Calculated properties

We ran r²SCAN+rVV10 with HSE06 band edges on P63/mmc InGaO3(11-20) on P4mm BaTiO3(110) and found that its valence band discontinuity ΔE$_v$ (positive if higher in InGaO$_3$) is -0.582 eV and its conduction band discontinuity ΔE$_c$ (positive if higher in InGaO$_3$) is -0.569 eV.
When Cs$_2$PbCl$_6$(100)/In$_2$O$_3$(100) is calculated with r²SCAN+rVV10 with HSE06 band edges, the valence band discontinuity ΔE$_v$ (positive if higher in Cs$_2$PbCl$_6$) is -0.893 eV and the conduction band discontinuity ΔE$_c$ (positive if higher in Cs$_2$PbCl$_6$) is -1.07 eV.
When IrP$_3$(110)/InP(110) is calculated with r²SCAN+rVV10 with HSE06 band edges, the valence band discontinuity ΔE$_v$ (positive if higher in IrP$_3$) is 1.39 eV and the conduction band discontinuity ΔE$_c$ (positive if higher in IrP$_3$) is 0.706 eV.
We ran r²SCAN+rVV10 with HSE06 band edges on LiF(100)/Si(110), fit 4 and found that its valence band discontinuity ΔE$_v$ (positive if higher in LiF) is -5.67 eV and its conduction band discontinuity ΔE$_c$ (positive if higher in LiF) is 5.06 eV.
When Immm Li2PdO2(001) on C2/c Ba2ZnO3(001) is calculated with r²SCAN+rVV10 with HSE06 band edges, the valence band discontinuity ΔE$_v$ (positive if higher in Li$_2$PdO$_2$) is 0.487 eV and the conduction band discontinuity ΔE$_c$ (positive if higher in Li$_2$PdO$_2$) is -0.735 eV.
We ran r²SCAN+rVV10 with HSE06 band edges on Fm-3m Cs2TeCl6(100) on Fm-3m ScN(100) and found that its valence band discontinuity ΔE$_v$ (positive if higher in Cs$_2$TeCl$_6$) is -2.09 eV and its conduction band discontinuity ΔE$_c$ (positive if higher in Cs$_2$TeCl$_6$) is 0.173 eV.
We ran r²SCAN+rVV10 with HSE06 band edges on Fm-3m SrS(100) on R-3m Bi2Se3(0001) and found that its valence band discontinuity ΔE$_v$ (positive if higher in SrS) is 0.366 eV and its conduction band discontinuity ΔE$_c$ (positive if higher in SrS) is 3.56 eV.
We ran r²SCAN+rVV10 with HSE06 band edges on trigonal Si$_3$N$_4$(10-10)/MgO$_2$H$_2$(0001) and found that its valence band discontinuity ΔE$_v$ (positive if higher in Si$_3$N$_4$) is 3.01 eV and its conduction band discontinuity ΔE$_c$ (positive if higher in Si$_3$N$_4$) is 2.61 eV.
When CuGaS$_2$(110)/CaMg$_2$As$_2$(0001) is calculated with r²SCAN+rVV10 with HSE06 band edges, the valence band discontinuity ΔE$_v$ (positive if higher in CuGaS$_2$) is -0.229 eV and the conduction band discontinuity ΔE$_c$ (positive if higher in CuGaS$_2$) is 0.112 eV.
When Si$_3$Ge(110) [diamond structure (100)]/AlNbO$_4$(001) is calculated with r²SCAN+rVV10 with HSE06 band edges, the valence band discontinuity ΔE$_v$ (positive if higher in Si$_3$Ge) is 4.55 eV and the conduction band discontinuity ΔE$_c$ (positive if higher in Si$_3$Ge) is 0.259 eV.
When Ba$_2$PdF$_6$(100)/InP(110), fit 2 is calculated with r²SCAN+rVV10 with HSE06 band edges, the valence band discontinuity ΔE$_v$ (positive if higher in Ba$_2$PdF$_6$) is -2.96 eV and the conduction band discontinuity ΔE$_c$ (positive if higher in Ba$_2$PdF$_6$) is -0.314 eV.
We ran r²SCAN+rVV10 with HSE06 band edges on MgSe(100)/InSbS$_3$(001) and found that its valence band discontinuity ΔE$_v$ (positive if higher in MgSe) is 0.968 eV and its conduction band discontinuity ΔE$_c$ (positive if higher in MgSe) is 1.35 eV.
When CeO$_2$(111)/hexagonal BN(0001) is calculated with r²SCAN+rVV10 with HSE06 band edges, the valence band discontinuity ΔE$_v$ (positive if higher in CeO$_2$) is -1.34 eV and the conduction band discontinuity ΔE$_c$ (positive if higher in CeO$_2$) is -3.38 eV.
We ran r²SCAN+rVV10 with HSE06 band edges on MoO$_3$(100)/LiAlGe(100) and found that its valence band discontinuity ΔE$_v$ (positive if higher in MoO$_3$) is -2.97 eV and its conduction band discontinuity ΔE$_c$ (positive if higher in MoO$_3$) is -0.0926 eV.
We ran r²SCAN+rVV10 with HSE06 band edges on MgF$_2$(100)/MgCO$_3$(10-14) and found that its valence band discontinuity ΔE$_v$ (positive if higher in MgF$_2$) is -2.78 eV and its conduction band discontinuity ΔE$_c$ (positive if higher in MgF$_2$) is -0.300 eV.
When GdAlO$_3$(100)/InP(110) is calculated with r²SCAN+rVV10 with HSE06 band edges (remark: 4f levels left out), the valence band discontinuity ΔE$_v$ (positive if higher in GdAlO$_3$) is -2.68 eV and the conduction band discontinuity ΔE$_c$ (positive if higher in GdAlO$_3$) is 2.77 eV.
When monoclinic Al$_2$O$_3$(100)/OsAs$_2$(010) is calculated with r²SCAN+rVV10 with HSE06 band edges, the valence band discontinuity ΔE$_v$ (positive if higher in Al$_2$O$_3$) is -1.12 eV and the conduction band discontinuity ΔE$_c$ (positive if higher in Al$_2$O$_3$) is 4.26 eV.
When tetragonal HfO$_2$(001)/NiSi$_3$P$_4$(102), fit 2 is calculated with r²SCAN+rVV10 with HSE06 band edges, the valence band discontinuity ΔE$_v$ (positive if higher in HfO$_2$) is -3.96 eV and the conduction band discontinuity ΔE$_c$ (positive if higher in HfO$_2$) is 1.43 eV.
We ran r²SCAN+rVV10 with HSE06 band edges on rhombohedral LaAlO$_3$(10-14)/Sr$_3$V$_2$O$_8$(01-12) and found that its valence band discontinuity ΔE$_v$ (positive if higher in LaAlO$_3$) is 0.381 eV and its conduction band discontinuity ΔE$_c$ (positive if higher in LaAlO$_3$) is 0.392 eV.
When cubic ZnS(110)/ZrSe$_3$(001) is calculated with r²SCAN+rVV10 with HSE06 band edges, the valence band discontinuity ΔE$_v$ (positive if higher in ZnS) is -0.324 eV and the conduction band discontinuity ΔE$_c$ (positive if higher in ZnS) is 2.13 eV.
When MgF$_2$(101)/PdF$_4$(010) is calculated with r²SCAN+rVV10 with HSE06 band edges, the valence band discontinuity ΔE$_v$ (positive if higher in MgF$_2$) is -0.990 eV and the conduction band discontinuity ΔE$_c$ (positive if higher in MgF$_2$) is 5.69 eV.
We ran r²SCAN+rVV10 with HSE06 band edges on PbS(100)/KCl(100) and found that its valence band discontinuity ΔE$_v$ (positive if higher in PbS) is 3.23 eV and its conduction band discontinuity ΔE$_c$ (positive if higher in PbS) is -2.93 eV.
We ran r²SCAN+rVV10 with HSE06 band edges on AgLaOS(001)/Sc$_2$Si$_2$O$_7$(110) and found that its valence band discontinuity ΔE$_v$ (positive if higher in AgLaOS) is 3.47 eV and its conduction band discontinuity ΔE$_c$ (positive if higher in AgLaOS) is -0.522 eV.
We ran r²SCAN+rVV10 with HSE06 band edges on I4/mmm Sr4As2O(001) on Fd-3m Ge(111) and found that its valence band discontinuity ΔE$_v$ (positive if higher in Sr$_4$As$_2$O) is -0.964 eV and its conduction band discontinuity ΔE$_c$ (positive if higher in Sr$_4$As$_2$O) is 0.113 eV.
We ran r²SCAN+rVV10 with HSE06 band edges on Pnma CsPbBr3(010) on P213 ZrOS(100) and found that its valence band discontinuity ΔE$_v$ (positive if higher in CsPbBr$_3$) is 1.04 eV and its conduction band discontinuity ΔE$_c$ (positive if higher in CsPbBr$_3$) is -0.773 eV.
As measured, the interface of Ga2O3 with ZrO2 has a valence band offset of 0.3 eV (ZrO2's edge is the higher, Ga2O3 is beta phase). As measured, the interface of ZrO2 with Ga2O3 has a conduction band offset of 1.2 eV (ZrO2's edge is the higher, single crystal, ZrO2 by ALD, XPS Kraut method). We ran r²SCAN+rVV10 with HSE06 band edges on tetragonal ZrO$_2$(100)/rhombohedral Ga$_2$O$_3$(01-12), fit 3 and found that its valence band discontinuity ΔE$_v$ (positive if higher in ZrO$_2$) is 0.214 eV and its conduction band discontinuity ΔE$_c$ (positive if higher in ZrO$_2$) is 1.27 eV.
We ran r²SCAN+rVV10 with HSE06 band edges on BaAu$_2$P$_4$(111)/Ta$_3$N$_5$(001) and found that its valence band discontinuity ΔE$_v$ (positive if higher in BaAu$_2$P$_4$) is 1.26 eV and its conduction band discontinuity ΔE$_c$ (positive if higher in BaAu$_2$P$_4$) is -0.208 eV.
We ran r²SCAN+rVV10 with HSE06 band edges on NiF$_2$(100)/Te(10-10) and found that its valence band discontinuity ΔE$_v$ (positive if higher in NiF$_2$) is -3.67 eV and its conduction band discontinuity ΔE$_c$ (positive if higher in NiF$_2$) is 1.91 eV.
We ran r²SCAN+rVV10 with HSE06 band edges on Pnma MoO3(100) on P-3m1 HfSe2(0001) and found that its valence band discontinuity ΔE$_v$ (positive if higher in MoO$_3$) is -2.94 eV and its conduction band discontinuity ΔE$_c$ (positive if higher in MoO$_3$) is -0.734 eV.
When InGaO$_3$(0001)/ε-GaSe(0001) is calculated with r²SCAN+rVV10 with HSE06 band edges, the valence band discontinuity ΔE$_v$ (positive if higher in InGaO$_3$) is -3.54 eV and the conduction band discontinuity ΔE$_c$ (positive if higher in InGaO$_3$) is -2.03 eV.
When MoO$_3$(100)/KDyS$_2$(10-14) is calculated with r²SCAN+rVV10 with HSE06 band edges (remark: 4f levels left out), the valence band discontinuity ΔE$_v$ (positive if higher in MoO$_3$) is -2.42 eV and the conduction band discontinuity ΔE$_c$ (positive if higher in MoO$_3$) is -2.37 eV.
When R-3m B6As(10-11) on Fd-3m Si(110) is calculated with r²SCAN+rVV10 with HSE06 band edges, the valence band discontinuity ΔE$_v$ (positive if higher in B$_6$As) is -1.31 eV and the conduction band discontinuity ΔE$_c$ (positive if higher in B$_6$As) is 0.961 eV.